Calculated properties

| Crystal | Case | Method | Remark | Energy of the segregated solute minus that at its most stable site in bulk Cu [eV] |
|---|---|---|---|---|
| grain boundary diffusion of N along the Σ5 (310)[001] symmetric tilt grain boundary in fcc Cu | - | RPBE | the same calculation in r2SCAN missed its lab check | -0.70 |
| sulfur interfacial diffusion at the coincidence-lattice interface of Cu(111) against N-terminated WC-type TaN(0001) | surface cell ratio 4:3, misorientation 30°, ε1 = -0.6% and ε2 = -0.6% in TaN | RPBE | the same calculation in r2SCAN missed its lab check; an idealized interface | -0.12 |